First-principles data

crystal	space group	method	result
MoIr2Zn	P4/mmm	HSE06 hybrid DFT	lowest optical phonon at the zone centre (negative if imaginary) 109.9 cm⁻¹
MoWF10	P-1	rVV10	formation energy -2.58 eV/atom
Al2Mg2Se5	P-3m1, #164	rVV10	calculated smallest direct gap 0.900 eV
Ga3AgCa	I-4m2, #119	HSE06 hybrid DFT	density of states within about 0.2 eV of the Fermi level 0.319 states/eV per atom